When a surface Ti atom (bonded to H and 5 N; 0.1 Å above the adsorbate-free surface's top heavy atom) beside the adsorbed product of the step H2S → SH* + H* (H2S dissociates at a bond to H) on bare TiN(100) (coverage 0.86 per nm²) is calculated with PBEsol ΔSCF on r2SCAN+rVV10 geometries (remark: its lab check passed, but had no case like this; the product may have lower forms), the Ti 2p3/2 binding energy shift relative to the substrate peak is 0.13 eV.